First-principles data

Crystal, Symmetry, System, Theory, Remark, Result
Ba2VSbO6, Fm-3m, -, PET-OMat-S (machine-learned potential), -, mean atomic volume 13.9 Å³ per atom
CsC₂O₂, C2/m, "ε_[010] = +2.4%, uniaxial", MACE-MPA-0 (machine-learned potential), doubtful: it relaxed to a cell whose proportions differ from the given one's by over 8%, elastic strain energy 0.841 meV/atom; σ_uniaxial (tensile > 0) 0.549 GPa
Sn₂Cd₂SeTe₃, Pm, -, LDA, -, average electron effective mass 0.10 m_e
Ca₃PBrI₂, Pm, -, PBEsol, doubtful: it relaxed to a cell whose proportions differ from the given one's by over 8%; without LO-TO splitting, ω_max(Γ) 287 1/cm